tetragonal KBO2 [No. 122] by r2SCAN -> high-frequency dielectric constant ε∞ (r2SCAN) 2.93
tetragonal sodium magnesium carbide (Na2MgC4) [No. 134] by r2SCAN -> high-frequency dielectric constant ε∞ (r2SCAN) 2.56
triclinic BePO3F [No. 1] by r2SCAN -> high-frequency dielectric constant ε∞ (r2SCAN) 1.80
monoclinic TlSbO2 [No. 15] by r2SCAN -> high-frequency dielectric constant ε∞ (r2SCAN) 5.33
monoclinic potassium tantalum chloride (K2Ta3Cl9) [No. 12] by r2SCAN -> high-frequency dielectric constant ε∞ (r2SCAN) 3.73
tetragonal LuYO2I2 [No. 99] by r2SCAN -> high-frequency dielectric constant ε∞ (r2SCAN) 4.54
tetragonal BaZnAsF [No. 129] by r2SCAN -> high-frequency dielectric constant ε∞ (r2SCAN) 6.95
tetragonal calcium cadmium nitride (Ca2CdN2) [No. 139] by r2SCAN -> high-frequency dielectric constant ε∞ (r2SCAN) 6.59
strontianite (SrCO3) by r2SCAN -> high-frequency dielectric constant ε∞ (r2SCAN) 2.67
rhombohedral Ba2Zn(BO3)2 [No. 166] by r2SCAN -> high-frequency dielectric constant ε∞ (r2SCAN) 3.46
cubic rubidium copper indium chloride (Rb2CuInCl6) [No. 225] by r2SCAN -> high-frequency dielectric constant ε∞ (r2SCAN) 5.10
hexagonal sodium beryllium arsenide (NaBeAs) [No. 194] by r2SCAN -> high-frequency dielectric constant ε∞ (r2SCAN) 7.11
rhombohedral sodium mercury arsenide (Na4HgAs2) [No. 166] by r2SCAN -> high-frequency dielectric constant ε∞ (r2SCAN) 5.84
trigonal indium gallium telluride (InGaTe2) [No. 164] by r2SCAN -> high-frequency dielectric constant ε∞ (r2SCAN) 7.95
orthorhombic Na2SiN2 [No. 72] by r2SCAN -> high-frequency dielectric constant ε∞ (r2SCAN) 3.43
tetragonal rubidium gold iodide (RbAuI2) [No. 121] by r2SCAN -> high-frequency dielectric constant ε∞ (r2SCAN) 4.05